DFT (PBEsol) run on monoclinic VMnCoS4 (Cm, No. 8), spins 120° spiral finished: cell parameter a = 11.59 Å, b = 3.148 Å, c-axis lattice parameter = 5.635 Å, mass per unit volume = 5.221 g/cm^3, ⟨d_NN⟩ = 2.239 Å
HSE06 hybrid DFT run on monoclinic Sr3N2 (tristrontium dinitride) (C2/m, No. 12) finished: computed minimum vertical band gap = 1.633 eV
SOGGA11 run on Pt3PbSb2 (Cmcm) finished: computed energy band gap = 0.0 eV
r2SCAN meta-GGA run on orthorhombic Mg3SSe2 (Immm, No. 71) finished: strong-absorption onset (α = 10 μm⁻¹) = 4.520 eV, reflectance at 589 nm = 18.30 %, refractive index at 589 nm = 2.495, Im(ñ) at 589 nm = 0.000, refractive index at 193 nm = 2.756, Im(ñ) at 193 nm = 2.598